Calculated properties

formula	case	theory	remark	result
5-layer stack of BN in Ab Bc Ca Ac Cb stacking	stacking sequence read from the bottom up, capital letters denote anions	rev-vdW-DF2	not checked against measurements	lattice parameter fixed to that of the isolated monolayer 2.509 Å; interlayer binding energy per interface 21.26 meV Å⁻²; potential step (top vacuum minus bottom vacuum) 417.8 mV; out-of-plane dipole moment per unit area P_2D (positive upward) 3.699 pC/m
5-layer stack of WSe2 in AbA CaC AcA CaC AcA stacking	stacking sequence read from the bottom up, capital letters denote anions	rev-vdW-DF2	not checked against measurements	lattice parameter fixed to that of the isolated monolayer 3.299 Å; interlayer binding energy per interface 22.95 meV Å⁻²; potential step (top vacuum minus bottom vacuum) 53.2 mV; out-of-plane dipole moment per unit area P_2D (positive upward) 0.471 pC/m
5-layer stack of InSe in AbbA BccB AbbA BccB AbbA stacking	stacking sequence read from the bottom up, capital letters denote anions	optB86b-vdW	not checked against measurements	lattice parameter fixed to that of the isolated monolayer 4.022 Å; interlayer binding energy per interface 18.84 meV Å⁻²; potential step (top vacuum minus bottom vacuum) 0.0 mV; out-of-plane dipole moment per unit area P_2D (positive upward) 0.000 pC/m
AbA-BaB-AbA polytype of 3-layer WS<sub>2</sub>	stacking sequence read from the bottom up, capital letters denote anions	r²SCAN+rVV10	-	lattice parameter fixed to that of the isolated monolayer 3.173 Å
AbA-BcB-AbA-BcB-AbA-BcB-stacked 6-layer MoS<sub>2</sub>	stacking sequence read from the bottom up, capital letters denote anions	r²SCAN+rVV10	-	lattice parameter fixed to that of the isolated monolayer 3.171 Å; potential step (top vacuum minus bottom vacuum) -53.9 mV; out-of-plane dipole moment per unit area P_2D (positive upward) -0.477 pC/m
a stack of MoSe2, WSe2 and MoSe2 (bottom to top) in AbA CaC AcA stacking	sites lettered from the bottom, anions in capitals, strained to a common lattice	optB86b-vdW	not checked against measurements	lattice const. 3.293 Å; interlayer binding energy per interface 25.06 meV Å⁻²; potential step (top vacuum minus bottom vacuum) 51.8 mV; out-of-plane dipole moment per unit area P_2D (positive upward) 0.459 pC/m
1L α-In<sub>2</sub>Se<sub>3</sub>	under -1% biaxial strain, relaxed from a polar initial structure, fourfold-coordinated metal at the bottom and sixfold-coordinated metal on top	GGA-PBEsol	not checked against measurements; another form is lower than the polar one	lattice const. 3.983 Å; height difference h between the uppermost and lowermost atomic planes 6.79 Å; height of the middle anion above the metals' mean 0.421 Å; out-of-plane dipole moment per unit area P_2D (positive upward) -11.02 pC/m; change in electrostatic potential from the vacuum below to the vacuum above -1.245 V; mean in-plane 2D stress (positive if tensile) -0.99 N/m
180°-twisted (antiparallel) PtSe<sub>2</sub> bilayer whose stacking slides from AbC AcB to AbC BaC	in-plane lattice strained -2% along both axes, site letters run upward, cations lowercase and anions uppercase	r²SCAN+rVV10	not checked against measurements	lattice constant set equal to that of the correspondingly strained monolayer 3.613 Å; change in the electrostatic potential step (top vacuum minus bottom vacuum) -145.7 mV; switchable 2D polarisation (half the magnitude of the change in vertical dipole per unit area) 0.645 pC/m; interlayer binding energy 19.77 meV Å⁻²; energy barrier for interlayer sliding 21.35 meV per unit cell; energy barrier per unit area for interlayer sliding 1.888 meV Å⁻²